With PBEsol on HSE06 geometries, we obtain for substitutional Ta on the Hf site (Ta_Hf) in ferroelectric orthorhombic hafnia (charge -2, spin 1/2, about C1 symmetry, nucleus: Hf with 7 O at 2.07 to 2.21 Å, 3.51 Å from the atom with the most spin) (remark: hardly checked against measurements for such a metal; this charge is never the stable one; the electron may be partly the host's own; the isotropic part lacks core polarization) an isotropic ¹⁷⁷Hf hyperfine coupling a of 6.46 MHz and an axial ¹⁷⁷Hf hyperfine coupling b (A∥ = a + 2b) of -0.32 MHz.